MAX-phase GaNb<sub>2</sub>C, [0001] axis strained uniaxially by -0.5% by HSE06 => DOS within ~0.2 eV of E<sub>F</sub> 0.344 states/eV per atom, strain energy 0.327 meV per atom, uniaxial stress σ (positive in tension) -1.034 GPa
BaLaMn2S5 (space group P4/mmm), +1.5% biaxial strain in the (001) plane by r²SCAN => calculated band gap 0.0 eV
Ni3Au2AgBi2 (space group Amm2) by r²SCAN => volume 18 Å³ per atom
NbZr<sub>2</sub>CrN<sub>4</sub> (space group C2/m) by OFR2 => magnetic moment 0.3 μB per atom
MnCN2 (space group P63/mmc), on the lattice of CoCN2 by PBEsol => DOS within ~0.2 eV of E<sub>F</sub> 0.619 states/eV per atom, spin polarization near the Fermi level -35.64 %, largest local spin magnetic moment μ<sub>spin</sub> 2.048 μB
InNi<sub>2</sub>Gd<sub>2</sub> (space group P4/mbm) by PBEsol => DOS within ~0.2 eV of E<sub>F</sub> 0.739 states/eV per atom, spin polarization near the Fermi level -4.01 %, largest local spin magnetic moment μ<sub>spin</sub> 6.973 μB
SnAu<sub>14</sub>Mn (space group P4/mmm) by r2SCAN+rVV10 => DOS within ~0.4 eV of E<sub>F</sub> 0.332 states/eV per atom, spin polarization near the Fermi level -2.90 %, largest local spin magnetic moment μ<sub>spin</sub> 4.487 μB
Ag<sub>2</sub>Co<sub>3</sub>Mo<sub>3</sub> (space group Pmm2) by SevenNet-l3i5 (machine-learned potential) (remark: without LO-TO splitting) => ω<sub>max</sub>(Γ) 287 1/cm
AlFeSi<sub>2</sub> (space group Cmcm), [001] axis strained uniaxially by +4.5% by HSE06 => DOS within ~0.2 eV of E<sub>F</sub> 0.232 states/eV per atom
MgCo2O3 (space group C2/m) by rigid-ion Morse (force field) => bulk modulus B 162 GPa
ordered Nb<sub>3</sub>In<sub>0.5</sub>Ga<sub>0.5</sub> (space group Pm-3), [111] axis strained uniaxially by +2.4% by optB88-vdW (remark: doubtful: the cells may differ in a second way, such as a distortion that only some of them made, so their differences needn't come from the stated change) => DOS within ~0.2 eV of E<sub>F</sub> 1.349 states/eV per atom
ordered IrIn<sub>0.2</sub>Al<sub>0.8</sub> (space group P4/mmm) by LDA => heat of formation -0.8 eV/atom